{"compound": "Na₂PbRh₂O₆", "space_group": "C2/m", "method": "r²SCAN", "distance to the convex hull [meV atom⁻¹]": 31, "cohesive energy [eV atom⁻¹]": 4.26, "volumetric mass density [g/cm³]": 6.56, "formation energy per atom including spin-orbit coupling [eV atom⁻¹]": -1.245}